{"formula": "KSbO2", "sg": "C2/c", "xc": "DFT (PBEsol)", "formation energy [eV per atom]": -1.60}
{"formula": "Pb2FeNbO6", "sg": "Pmm2", "case": "spins alternating (001) planes", "xc": "DFT (PBEsol)", "volume [Å³ per atom]": 12.7}
{"formula": "MnFePtCo9", "sg": "P3m1, No. 156", "xc": "DFT (PBEsol)", "formation energy [eV per atom]": 0.05}
{"formula": "Pb2ZrGeO6", "sg": "I4mm, No. 107", "case": "ordering with Amm2 symmetry, 100% of pairs unlike", "xc": "LAK", "remark": "doubtful", "hole mass (harmonic mean over directions) [m_e]": 0.567}
{"formula": "cubic CsO4Cl", "sg": "F-43m", "case": "+0.8% biaxial strain in the (001) plane", "xc": "PBE0@PBE", "calculated band gap [eV]": 7.95}
{"formula": "ordered Ba0.5Sr0.5TiO3", "sg": "Cm, No. 8", "case": "(001) plane strained biaxially by +4.5%", "experiment": "Ba0.5Sr0.5TiO3 (alloy, Pm-3m): optical gap 3.96 eV (film)", "xc": "PBE0", "calculated band gap [eV]": 4.74}
{"formula": "Pb2CuWO6", "sg": "I4/m, No. 87", "case": "+2% [001] uniaxial strain", "xc": "PET-OMat-S (machine-learned potential)", "volume [Å³ per atom]": 13.4}
{"formula": "ordered Hf0.5Zr0.5SSe", "sg": "P-3m1, No. 164", "xc": "DFT-LDA", "remark": "without LO-TO splitting", "highest zone-center phonon frequency [cm⁻¹]": 333}
{"formula": "ordered PtGe0.25Si0.75", "sg": "Pm, No. 6", "xc": "DFT (PBEsol)", "remark": "without LO-TO splitting", "highest zone-center phonon frequency [cm⁻¹]": 398}
{"formula": "Na2MgMn3O8", "sg": "R-3m", "xc": "HSEsol", "largest spin moment on one atom [μB]": 3.087}
{"formula": "GeHf3O8", "sg": "P2/m", "xc": "DFT (PBEsol)", "density [g/cm³]": 8.638, "mean distance to the nearest neighbour [Å]": 2.004, "lattice constant a [Å]": 4.734, "lattice constant b [Å]": 3.150, "lattice constant c [Å]": 9.489, "β of the conventional cell [°]": 90.82}
{"formula": "TiNb2N3", "sg": "P-3m1", "xc": "LDA (VWN)", "density of states within about 0.2 eV of the Fermi level [states/eV per atom]": 0.453}
{"formula": "ordered LiTa0.5Nb0.5O3", "sg": "P4/m, No. 83", "xc": "mBJ", "calculated band gap [eV]": 3.10}
{"formula": "TiGeC2", "sg": "P3m1, No. 156", "xc": "DFT (PBE)", "mean electron effective mass [electron masses]": 0.67}
{"formula": "BaPbZr2O6", "sg": "Pmm2", "case": "+1% biaxial strain in the (001) plane", "xc": "PW91", "volume [Å³ per atom]": 15.3}
{"formula": "CrNbSe2O10", "sg": "P4, No. 75", "xc": "DFT (PBEsol)", "formation energy [eV per atom]": -1.25}